bilayer of MoSiGeN4 (N-Ge-N-Mo-N-Si-N from the bottom) on MoSiGeN4 (N-Si-N-Mo-N-Ge-N from the bottom) sliding from AbBcBbA BcCaCcB to AbBcBbA CaAbAaC stacking, stacking notation starts at the bottom, capitals mark anions by optB86b-vdW (remark: not checked against measurements) -> shear DW energy (FK model) 1.514 eV/nm, tensile domain wall energy (Frenkel-Kontorova model) 2.557 eV/nm, tensile domain wall width (Frenkel-Kontorova model) 11.47 nm